[r²SCAN] InGaZnO₄ in the amorphous state, O atom (neighbours Ga at 1.85 Å (which has 4 O), In at 2.15 Å (6 O), In at 2.37 Å (4 O), In at 2.44 Å (4 O); 3.06 Å from the defect) at an O vacancy (charge 0; the missing O was bonded to 2 In and 1 Zn; nearest metals In at 1.7 Å, In at 2.0 Å, Zn at 2.6 Å, Ga at 3.4 Å and Ga at 3.7 Å) (remark: not checked against measurements; a learned potential made the glass; with the core hole its sign may differ): initial-state O 1s binding-energy shift (relative to its element's mean in the defect-free film) = -0.39 eV, initial-state O 1s binding-energy shift (relative to the same atom without the defect) = -0.51 eV